Task: estimate the vdW-DF-cx result for Ag4 Au10 Hf1 Zr1 (No. 65) (remark: doubtful: it includes the strain energy of another functional's geometry).
Answer: enthalpy of formation -0.24 eV/atom